Computed values

clean W(110) surface, reaction Mo(NtBu)2(NMe2)2 → Mo(NtBu)2(NMe2)* + NMe2* (Mo(NtBu)2(NMe2)2 = bis(tert-butylimido)bis(dimethylamido)molybdenum) at a full inhibitor layer of butanethiol (bound by BuSH → C4H9* + S* + ½ H2; 2.7 per nm²), A = 1.48 nm² per cell
functional: r2SCAN+rVV10
remark: an unconfirmed saddle; the inhibitors move aside, over an unknown barrier
Bader charge of the reacting W atom at the transition state: 0.51 e
Bader charge of the reacting Mo atom at the transition state: 2.08 e
Bader charge of the reacting N atom at the transition state: -1.17 e

a-InGaZnO4 at a low density of 5.53 g/cm³, In atom (with a share of the trapped electrons; neighbours O at 2.08, 2.27 and 2.52 Å; nearest metal Ga at 2.68 Å; 3.38 Å from the defect) at an O vacancy holding one H (charge -1; as H on metal; the missing O was bonded to 2 In, 1 Ga and 1 Zn; nearest metals Zn at 1.9 Å, Ga at 2.0 Å, In at 2.6 Å, In at 2.8 Å and Ga at 3.2 Å)
functional: r2SCAN ΔSCF
remark: not checked against measurements; a learned potential made the glass; metals trap two of the electrons, and in HSE06 such forms are almost never as stable as charge +1; without the cell's charged background, about 0.2 eV higher per unit of positive charge
core-level In 3d binding-energy shift (relative to its element's mean in the defect-free film): -0.35 eV

gas-phase dissociative electron attachment e⁻ + WOF4(NHMe2) → WOF3(NHMe2) + F⁻
functional: r2SCAN-D4//ωB97X-D3(BJ)
remark: not checked against measurements
thermochemical threshold energy at 0 K: 1.98 eV

amorphous In-Ga-Zn oxide (In:Ga:Zn = 1:3:2), O atom (bonded to 2 Ga and 1 Zn; to 2 Ga without the defect; 3.32 Å from the defect) at an O vacancy (charge 0; the missing O was bonded to 1 In, 1 Ga and 1 Zn; nearest metals Zn at 1.5 Å, Ga at 1.6 Å, In at 2.5 Å, Ga at 3.1 Å and Ga at 3.1 Å)
functional: LAK on r2SCAN geometries
remark: such values missed their lab check; a learned potential made the glass
quadrupole coupling C_Q of ¹⁷O: 4.62 MHz

dissociation of adsorbed SiF2I2 into SiFI2* and F* on Si-terminated CoSi2(111)
functional: rev-vdW-DF2
remark: not checked against measurements
reaction energy (each species adsorbed separately): -0.66 eV

the aqueous cleavage of the Ge-Cl bond of Ge(OH)3-Cl by water, 3 further explicit waters, in pure water, associative path
functional: r2SCAN-D4/SMD//B3LYP-D4
remark: this method missed its lab check; the change with temperature is unreliable
log10 of the Eyring rate per bond in s⁻¹ (80 °C, in pure water): 8.7
log10 of the Eyring rate per bond in s⁻¹ (160 °C, in pure water): 7.7

a-In–Ga–Zn–O with cation ratio In:Ga:Zn = 1:1:4, In atom (with a share of the trapped electrons; neighbours O at 2.08, 2.12 and 2.15 Å; nearest metal In at 2.77 Å; 4.23 Å from the defect) at interstitial H (charge -1; as a hydroxyl; nearest metals Ga at 2.5 Å, Zn at 2.7 Å, In at 2.8 Å, Ga at 3.4 Å and Zn at 3.6 Å)
functional: HSE06 ΔSCF on r2SCAN geometries
remark: not checked against measurements; a learned potential made the glass; metals trap two of the electrons, and in HSE06 such forms are almost never as stable as charge +1; includes a lasting rearrangement of the glass; without the cell's charged background, about 0.2 eV higher per unit of positive charge
core-level In 3d binding-energy shift (relative to its element's mean in the defect-free film): -0.47 eV

clean Cu(111) surface, reaction Ru(tmm)(CO)3 → Ru(tmm)(CO)2* + CO* (Ru(tmm)(CO)3 = tricarbonyl(trimethylenemethane)ruthenium) at a full inhibitor layer of diethyl sulfide (bound by Et2S → C4H9S* + ½ H2; 2.7 per nm²), A = 1.48 nm² per cell
functional: rev-vdW-DF2//r2SCAN+rVV10
remark: not checked against measurements; the inhibitors move aside, over an unknown barrier; the top may be a constrained point on the way into the layer
transition-state energy (relative to the separated reactants): 1.16 eV
activation barrier (from the adsorbed state): 1.48 eV
shift of the transition-state energy by the inhibitor (inhibited less uninhibited surface, each at its best site): 1.22 eV